Computed values

In_Si–H complex near the SiO2/Si(001) interface (model 3), 3.4 Å on the silicon side of interface no. 1 by HSE06 (remark: one site in one model; one charge is only metastable; the passivant doesn't stay bonded at the defect; its rebonding leaves an atom further out short of a bond; its depth differs with its charge; this method missed its lab check) → Fermi energy relative to the Si VBM at which charge states 0 and -1 are equally stable 1.78 eV, Fermi energy relative to the Si VBM at which charge states 0 and -2 are equally stable 1.44 eV
near-interface N dangling bond back-bonded to two Si for Si3N4 on Si(001), 0.6 Å on the silicon side of interface no. 1 by HISS (remark: one site in one model; the same calculation in HSE06 failed its lab check) → Fermi energy relative to the Si VBM at which charge states 0 and -1 are equally stable 0.38 eV
H_i near the interfaces of HfO2 with a SiO2 interlayer on Si(110), Δz = 6.5 Å into Si from interface 1 (top (110) face, Si against SiO2), 2 Si bonded in the +1 state, 1 Si in the -1 state by HISS (remark: one site in one model; a metastable level in HSE06; the same calculation in HSE06 missed its lab check) → Fermi energy relative to the Si VBM at which charge states +1 and 0 are equally stable 1.25 eV, Fermi energy relative to the Si VBM at which charge states 0 and -1 are equally stable 0.88 eV